Within HSE06-D3(BJ)//r²SCAN+rVV10, a neutral Sn atom on Ga's site in GaN(0001)-(2×2):H with N adatoms (A = 1.05 nm² per surface cell) (remark: r2SCAN+rVV10 missed its lab check; the dopant has lost some of that site's bonds; the polar slab has an unscreened field) is found to have an E_seg (atomic layer 5 → 3, negative if favorable) of -1.10 eV.